{"formula": "Zn2CoMn9N12", "sg": "Fmmm", "xc": "r²SCAN", "magnetic moment per atom [μ_B/atom]": 0.00}
{"formula": "NaBaP", "sg": "P6̄2m", "case": "element: Ba", "xc": "r2SCAN+rVV10, harmonic", "1D u_rms(Ba) at 298 K (r2SCAN+rVV10) [Å]": 0.108}
{"formula": "BPH4", "sg": "Amm2", "xc": "G₀W₀@r2SCAN, before the exciton", "calculated G0W0 band gap without excitonic effects [eV]": 7.15}
{"formula": "Y₃AlTe₄Se₂", "sg": "Cmc2₁", "xc": "HSE", "calculated bandgap energy [eV]": 1.60}
{"formula": "VO(PO₄)", "sg": "P4/nmm", "case": "(001) facet", "xc": "r²SCAN", "surface energy σ [J m⁻²]": 0.07}
{"formula": "Ca₄Al₆O₁₂Te", "sg": "I4̄3m", "xc": "a learned potential, quasi-harmonic to first order, on a structure that the potential relaxed and DFT didn't", "linear thermal expansion coefficient α_c at room temperature calculated with a machine learning interatomic potential [×10⁻⁶ K⁻¹]": -0.6}
{"formula": "Ag₂HgSiTe₄", "sg": "Pc", "xc": "r²SCAN", "theoretical density [g/cm^3]": 6.28, "formation energy ΔE_cp relative to the most competing phases [meV per atom]": -9, "cohesive energy (E_coh) [eV atom⁻¹]": 2.64}
{"formula": "Bi₂Sb₂C₃H₆Te₅Cl₂", "sg": "P1", "xc": "r²SCAN", "volume [Å³/atom]": 23.6}
{"formula": "YMnAsO₆", "sg": "P312", "xc": "a learned potential, quasi-harmonic to first order, on a structure that the potential relaxed and DFT didn't", "direction-averaged linear CTE at room temperature (MLIP) [×10⁻⁶ K⁻¹]": 2.5, "average linear CTE (300–1000 K, MLIP) [×10⁻⁶ K⁻¹]": 3.8, "average Grüneisen parameter at room temperature from a machine-learning potential": 0.51, "(∂P/∂T)_V at room temperature from a machine-learned interatomic potential [MPa/K]": 1.32, "MLIP-predicted coefficient of thermal expansion α_a at room temperature [×10⁻⁶ K⁻¹]": 1.8, "MLIP-predicted axial thermal expansion coefficient α_b at room temperature [×10⁻⁶ K⁻¹]": 1.8}
{"formula": "HgCd₃GeTe₆", "sg": "P2₁", "xc": "r²SCAN", "r2SCAN Boltzmann-transport lattice thermal conductivity κ_l along the best-conducting direction at room temperature [W m⁻¹ K⁻¹]": 1.08}
{"formula": "Pd₂SnO₆", "sg": "P3̄1m", "case": "temperature: 300", "xc": "Boltzmann equation in PET-MAD, on a structure that the potential relaxed and DFT didn't", "average lattice thermal conductivity at room temperature from the Boltzmann transport equation with a machine-learned potential [W m⁻¹ K⁻¹]": 22.29, "largest principal value of the lattice thermal conductivity tensor at room temperature (machine learning interatomic potential, phonon BTE) [W m⁻¹ K⁻¹]": 23.54, "smallest principal value of the MLIP-based BTE lattice thermal conductivity tensor at room temperature [W m⁻¹ K⁻¹]": 19.77, "ratio of largest to smallest principal lattice thermal conductivity at room temperature from the phonon Boltzmann equation with a machine-learnt potential": 1.19, "Tr(κ_L)/3 of the isotope-pure crystal at room temperature from the phonon Boltzmann equation with an ML interatomic potential [W m⁻¹ K⁻¹]": 23.02, "phonon ⟨Γ/ω⟩ at room temperature (MLIP, BTE) [%]": 0.77}
{"formula": "ScSnS₃", "sg": "P3₁12", "xc": "r²SCAN", "lightest principal electron mass [m_e]": 0.50, "largest principal value of the conduction-band effective mass tensor [m_e]": 0.82, "energy separation to the next conduction band at the CBM [eV]": 0.25, "minimum energy separation to the next conduction band for states near the CBM [eV]": 0.06, "absolute CBM offset between spin channels [eV]": 0.00, "minimum eigenvalue of the hole effective-mass tensor [m_e]": 0.31}
{"formula": "ZnAlAsTe", "sg": "Pmn21", "xc": "r²SCAN", "theoretical density [g/cm^3]": 4.80, "formation energy ΔE_cp relative to the most competing phases [meV per atom]": 34, "cohesive energy (E_coh) [eV atom⁻¹]": 3.11}
{"formula": "CuAu-type CuGaS₂", "xc": "r²SCAN", "bulk modulus B_0 [GPa]": 87, "observed": "CuGaS2 (chalcopyrite, I-42d): bulk modulus 97 GPa"}
{"formula": "LiHf₄S₇", "sg": "R3m", "xc": "r2SCAN+rVV10", "theoretical density [g/cm^3]": 6.63, "formation energy ΔE_cp relative to the most competing phases [meV per atom]": 67, "cohesive energy (E_coh) [eV atom⁻¹]": 5.87, "density of states at the Fermi energy [per eV per atom]": 0.22}
{"formula": "Li₄RhH₄", "sg": "I4/m", "case": "spin-orbit: if heavy", "xc": "isotropic Eliashberg theory in r2SCAN", "isotropic Eliashberg T_c (r2SCAN, SOC-corrected where applicable) [K]": 0.0}
{"formula": "Ag₂WO₄", "sg": "Pnnm", "xc": "r2SCAN with independent particles and HSE06's gap", "reciprocal dispersive power": 20.2, "variation of the optical absorption onset with polarisation [eV]": 0.07, "electronic contribution to the relative permittivity at the independent-particle level": 4.75, "photovoltaic efficiency limit for an absorber thickness of 500 nm [%]": 0.5, "linear absorption coefficient at a wavelength of 589 nm [per μm]": 0.00}
{"formula": "ZnB₂Se₄", "sg": "Pban", "case": "gap: G0W0, wavelength: 532, pitch: 239, height: 266", "xc": "Meep, on r2SCAN+rVV10 with the gap of G₀W₀@r2SCAN", "flat-lens zone efficiency η under 532 nm illumination [%]": 46}
{"formula": "Sc₂BeC₂", "sg": "I4/mmm", "xc": "r²SCAN", "magnetic moment per atom [μ_B/atom]": 0.00}
{"formula": "ZnIn₂S₄", "sg": "R3m", "xc": "AMSET (on HSE06's bands)", "μ_e in the photodiode [cm² V⁻¹ s⁻¹]": 194.8, "hole drift mobility in the photodiode [cm² V⁻¹ s⁻¹]": 16.2}
{"formula": "KLa₂Mn₂O₇", "sg": "I4/mmm", "xc": "r²SCAN", "visible light transmittance of a film 10 nm thick [%]": 68, "LSPR quality factor −ε′/ε″ (λ = 633 nm)": 0.00, "R at 633 nm [%]": 23, "polarization-dependent reflectance difference (633 nm) [points]": 7, "mean interband contribution to Im ε between 800 and 2500 nm": 2.8, "volume-normalized absorption cross-section of a small spherical particle in water, averaged over λ = 700–1350 nm [μm² per μm³]": 3.1}
{"formula": "Cs₃LiF₄", "sg": "R3̄c", "xc": "r2SCAN+rVV10", "volume [Å³/atom]": 22.5}
{"formula": "Li16Cu5Al11", "sg": "F-43m", "xc": "r²SCAN", "minimum plasma energy over polarizations [eV]": 5.96, "plasma frequency anisotropy ω_p,mid/ω_p,max along the principal axes": 1, "solar absorptivity of a planar surface [%]": 28, "visible light transmittance of a film 10 nm thick [%]": 69, "LSPR quality factor −ε′/ε″ (λ = 633 nm)": 2.21, "R at 633 nm [%]": 74}
{"formula": "Cd₂InAsS₂", "sg": "Cmc2₁", "xc": "r2SCAN+rVV10", "bulk modulus B_0 [GPa]": 60}
{"formula": "KFe₂Te₂", "sg": "Cmmm", "xc": "r²SCAN", "remark": "the magnetic order is undecided", "maximum magnetic moment on an individual atom [Bohr magnetons]": 3.09, "magnetization [T]": 0.00}
{"formula": "AgBiO2", "sg": "Aem2", "case": "(111) surface", "xc": "r2SCAN+rVV10", "surface energy σ [J m⁻²]": 0.82}
{"formula": "AgAlSe₂", "sg": "P2₁2₁2₁", "xc": "HSE", "calculated minimum direct energy gap [eV]": 2.53, "observed": "AgAlSe2 (chalcopyrite, I-42d): band gap 2.55 eV"}
{"formula": "Zn₃SiP₂Se₂", "sg": "P4̄m2", "xc": "r2SCAN+rVV10", "volume [Å³/atom]": 20.5}
{"formula": "La₂RhIrO₆", "sg": "C2/m", "xc": "r²SCAN", "formation energy per atom [eV atom⁻¹]": -2.27}
{"formula": "NiPdO₃", "sg": "R3̄", "case": "temperature: 300", "xc": "Boltzmann equation in r2SCAN", "average phonon broadening relative to mode frequency at room temperature from the BTE with the r2SCAN functional [%]": 0.75, "wave-like tunneling fraction of the lattice thermal conductivity at room temperature from the Boltzmann transport equation with r2SCAN [%]": 0.75}
{"formula": "LiTiRhSi", "sg": "F-43m", "xc": "r²SCAN", "magnetic moment per atom [μ_B/atom]": 0.00}
{"formula": "BeGa₂GeP₄", "sg": "I4̄", "case": "temperature: 300", "xc": "Boltzmann equation in PET-MAD, on a structure that the potential relaxed and DFT didn't", "relative coherence contribution to the lattice thermal conductivity at room temperature (BTE, machine-learned potential) [%]": 0.14, "four-phonon scattering fraction for heat-carrying phonons at room temperature (BTE, MLIP) [%]": 7.2, "thermal-conductivity-weighted median phonon mean free path at room temperature from the BTE with a machine-learning interatomic potential [nm]": 406.4, "κ_ph(300 K) along a from Boltzmann transport with a machine-learned force field [W m⁻¹ K⁻¹]": 42.79, "κ_ph,b (300 K, MLIP + BTE) [W m⁻¹ K⁻¹]": 42.79, "MLIP-based BTE lattice thermal conductivity along c at room temperature [W m⁻¹ K⁻¹]": 36.10}